Simulation summary

zinc-blende GaP (F$\bar{4}$3m, #216) ((001) plane strained biaxially by -1.5%) was studied in DFT (PBEsol), where its electron effective mass equals 0.31 electron masses. In the lab, GaP (F-43m) shows an electron mass of 0.25 m_e (n-type, cyclotron mass, B along [100], pulsed-field cyclotron resonance).
Within DFT (r2SCAN), YScIn2N4 (R-3m) (remark: doubtful) is found to have an electron effective mass of 0.22 electron masses.
Within GLLB-SC, BaCa$_2$Sb$_2$ (P$\bar{3}$m1, #164) is found to have an electron effective mass of 0.53 electron masses.
Within DFT-LDA, Ca$_4$SeO$_3$ (Pm$\bar{3}$m, #221) is found to have an electron effective mass of 0.45 electron masses.
antifluorite Li2Se (Fm-3m) (at 3 GPa) was studied in DFT (PBEsol), where its electron effective mass equals 0.35 electron masses.
wurtzite ZnO ((0001) plane strained biaxially by +2.4%) was studied in DFT (PBEsol), where its electron effective mass equals 0.14 electron masses. When unstrained ZnO (P63mc) is measured, the electron mass is 0.26 m_e (average over directions if wurtzite).
rhombohedral BaTiO$_3$ (R3m, #160) (under uniaxial strain of +3% in the [0001] direction, other dimensions fixed) was studied in DFT-LDA, where its electron effective mass equals 1.06 electron masses. In experiments on BaTiO3 (P4mm), the electron mass is 6.5 m_e (n-type).
Within DFT-LDA, zinc-blende ZnTe is found to have an electron effective mass of 0.09 electron masses. When it is measured, the electron mass is 0.12 m_e (cubic (Td), single crystal).
zinc-blende ZnSe (F-43m) (+2% uniaxial strain along [001], other dimensions held) was studied in WC, where its electron effective mass equals 0.08 electron masses. When unstrained ZnSe (zincblende, F-43m) is measured, the electron mass is 0.145 m_e (300 K).
Within DFT (PBEsol), Al$_4$AsSb$_3$ (P$\bar{4}$m2, #115) is found to have an electron effective mass of 0.15 electron masses.
marcasite-type OsSb$_2$ was studied in DFT-LDA, where its electron effective mass equals 0.67 electron masses.
periclase (MgO) (-0.8% uniaxial strain parallel to [001]) was studied in LAK, where its electron effective mass equals 0.37 electron masses.
Ga$_3$AlP$_4$ (P$\bar{4}$3m, #215) (keeping the Ga$_3$AlAs$_4$ lattice) was studied in DFT (PBEsol), where its electron effective mass equals 0.09 electron masses.
sulvanite-type Cu$_3$NbSe$_4$ was studied in DFT (PBE), where its electron effective mass equals 1.09 electron masses.
Ba$_2$ZnN$_2$ (I4/mmm, #139) was studied in PBE+SOC, where its electron effective mass equals 0.81 electron masses.
Within DFT (r2SCAN), ScInN$_2$ (R$\bar{3}$m, #166) is found to have an electron effective mass of 0.72 electron masses.